First-principles data

At the r²SCAN level, the (010) surface of Ta₂O₅ (tantalum(V) oxide) (Cmmm) (19.5 Å thin film) shows a surface formation energy of 0.80 J/m².
At the rSCAN level, a neutral missing Al atom (site 1 of 6) in ordered TiTa₀.₅Nb₀.₅Al₆ (Pmmm) (supercell of 32 atoms) shows a density of states within about 0.4 eV of the Fermi energy of 0.415 states/eV per atom.
According to GGA-PBE, Al3As2Sb (Cm) has a cell parameter a of 7.217 Å, a cell length b of 12.51 Å and a lattice parameter c of 4.172 Å.
According to HSE, Al₅InAs₅P (Cm) (remark: doubtful: it includes the strain energy of another functional's geometry) has a ΔH_mix relative to Al₅InP₆ (Cm) and Al₅InAs₆ (Cm) of 0.208 meV atom⁻¹.
According to vdW-DF, AgBiS (Pnma) has a calculated band gap of 0.00 eV.
According to GGA-PBEsol, a neutral Y-on-Ta antisite (site 2 of 2) in LaYTa2O8 (P2) (24-atom cell) has a mean outward NN displacement Δr around the defect of 0.196 Å and a maximum host-atom displacement Δr_max of 0.315 Å.
According to r²SCAN, a substitutional Sb impurity at the W site in TaWN₂ (Pmm2) (dopant: Sb, 12.5%) has a density of states within about 0.4 eV of the Fermi energy of 0.324 states/eV per atom.
According to DFT-LDA, K3Mg2CdF9 (P-3m1) (remark: doubtful: it includes the strain energy of another functional's geometry) has a ΔH_mix relative to KMgF₃ (Pm3̄m) and KCdF₃ (Pm3̄m) of 0.851 meV atom⁻¹.